Calculated properties

When hexagonal B4 Rh3 Sc1 in P6$_3$/m is calculated with r²SCAN, the Drude plasma frequency is 1.79 eV, the v$_F$,rms is 3.32 ×10⁵ m/s, the ρ$_{0λ}$ product is 57.5 ×10⁻¹⁶ Ω m², the smallest intraband plasma frequency is 1.42 eV, the largest principal plasma frequency is 2.36 eV and the ρλ product along the best axis is 36.4 ×10⁻¹⁶ Ω m².
We ran r²SCAN on orthorhombic Al1 Ca2 Cu1 in Amm2 and found that its Drude plasma frequency is 4.73 eV, its v$_F$,rms is 5.69 ×10⁵ m/s, its ρ$_{0λ}$ product is 13.4 ×10⁻¹⁶ Ω m², its smallest intraband plasma frequency is 2.96 eV, its largest principal plasma frequency is 6.16 eV and its ρλ product along the best axis is 8.79 ×10⁻¹⁶ Ω m².